Calculated properties

At the SOGGA level, a sheet of InPbClI2 in Cmcm (3 layers) shows an EA of 3.3 eV. At the TM level, a gallium-on-silicon substitution (site 1 of 2) in orthorhombic lanthanum yttrium rhodium silicide (LaYRh4Si4) in Cmmm, no. 65 (1-in-12 replacement) shows a density of states within about 0.4 eV of the Fermi energy of 0.469 states/eV per atom. According to r2SCAN+SOC, a neutral In vacancy (site 2 of 2) in Pd12In3Sb in P4/mmm (32-atom cell, from the pure elements) has an energy of formation of 3.5 eV. According to DFT (PBEsol), neutral antisite tellurium on the titanium sublattice in cubic titanium iron telluride (TiFeTe) in F-43m, no. 216 (relative to the pure elements, supercell of 48 atoms) has an energy of formation of 3.2 eV. At the HSE12s level, a (100)-oriented tetragonal Ra2TeF2 surface in I4/mmm, no. 139 (8.9 Å thick film) shows a calculated bandgap energy of 0.8 eV. At the DFT (PBEsol) level, a rhenium-on-gallium substitution in tetragonal gallium telluride (Ga2Te5) in I4/m, no. 87 (1-in-8 replacement) shows a calculated occupied-unoccupied gap of 0.000 eV. At the HSE12 level, the (010) surface of LaCoAl in P21/c (8.8 Å film) shows a density of states within about 0.2 eV of the Fermi energy of 0.360 states/eV per atom. According to DFT (r2SCAN), a neutral rhodium-site vacancy in rhombohedral titanium rhodium carbide (Ti2RhC) in R-3m, no. 166 (28-atom host supercell) has an average outward breathing displacement of the defect's nearest neighbours of 0.019 Å and a largest host-atom relaxation distance of 0.048 Å. At the mBJ level, tetragonal PbHgMgSiP4 in I-4, no. 82 shows a harmonic average of the effective mass of holes over crystal directions of 0.421 m_e. At the DFT (PBEsol) level, a (100)-oriented tetragonal W-Mn compound W4Mn surface in I4/m, no. 87 (6.9 Å thick film) shows an E_surf of 3.7 J m-2. At the hybrid DFT (HSE06) level, a (001)-oriented orthorhombic Nb-Ni compound NbNi3 surface in Pmmn, no. 59 (4.5 Å thick film) shows a density of states within about 0.2 eV of the Fermi energy of 0.656 states/eV per atom. According to DFT (PBEsol), a (111)-oriented cubic Mg2Ge surface (11.0 Å thick film) has an EA of 2.9 eV. At the r2SCAN+rVV10 level, tetragonal zirconium titanium niobium nitride (ZrTiNbN3) in I4mm, no. 107 shows a density of states within about 0.4 eV of the Fermi energy of 0.366 states/eV per atom. According to MACE-MPA-0 (machine-learned potential), monoclinic Ni2Ru2MoTaSi6 in Cm, no. 8 has a transverse acoustic velocity vT in polycrystalline form of 2.370 km s⁻¹ and a Debye temperature (elastic) of 321.8 K. According to r2SCAN+SOC, rhombohedral W-Mo-Ru-Ir compound W3Mo3RuIr in R3, no. 146 has a density of states within about 0.4 eV of the Fermi energy of 0.953 states/eV per atom. At the DFT (PBEsol) level, rhombohedral Ni-Sn-Bi compound NiSnBi in R-3m, no. 166 shows a density of states within about 0.2 eV of the Fermi energy of 0.374 states/eV per atom, a Hill-averaged shear modulus GH of 20.23 GPa, a Hill Young's modulus EH of 54.72 GPa, an elastic stiffness constant C11 of 118.4 GPa, an elastic stiffness constant C12 of 51.72 GPa and an elastic stiffness constant C13 of 46.86 GPa. At the DFT (r2SCAN) level, a neutral platinum-site vacancy in orthorhombic strontium platinum oxide (SrPtO3) in Cmcm, no. 63 (30-atom host supercell) (remark: doubtful) shows a calculated largest eigenvalue gap in the neighborhood of the Fermi level of 0.366 eV. At the DFT (PBEsol) level, the (110) surface plane of orthorhombic titanium vanadium oxide (TiVO4) in Pmma, no. 51 (7.9 Å thick film) shows an E_surf of 1.0 J m-2. According to DFT (PBEsol), hexagonal lithium oxide (LiO) in P-6m2, no. 187 has a unit-cell edge length a of 3.106 Å, a c of 3.927 Å, a volumetric mass density of 2.321 g/cm3, a mean nearest-neighbour distance of 1.789 Å and an average distance d_avg from Li to the 6 nearest atoms of 2.054 Å. When LiO (P63/mmc) is measured, the density is 2.36 g/cm³ (given as specific gravity). According to DFT (PBEsol), the (010) surface plane of orthorhombic tungsten arsenide (WAs2) in Cmc21, no. 36 (11.7 Å thick film) has an E_surf of 1.2 J m-2. At the DFT (PBEsol) level, a 2D sheet of monoclinic Ge2Sb4STe7 in Pm, no. 6 (1-layer) (remark: doubtful) shows an EA of 4.8 eV. At the mBEEF level, the (100) surface plane of orthorhombic strontium oxide (SrO3) in Aea2, no. 41 (17.6 Å thick film) shows an E_vac − E_VBM of 4.5 eV. According to SG4, a (10-11)-oriented rhombohedral Pd-Au compound PdAu2 surface in R-3m, no. 166 (8.6 Å thick film) (remark: doubtful) has a density of states within about 0.2 eV of the Fermi energy of 0.503 states/eV per atom. At the hybrid DFT (HSE06) level, As substituting for N (site 2 of 2) in orthorhombic MgGeN2 in Pna21 (1 in 16) shows a ΔE_sub of 2.7 eV.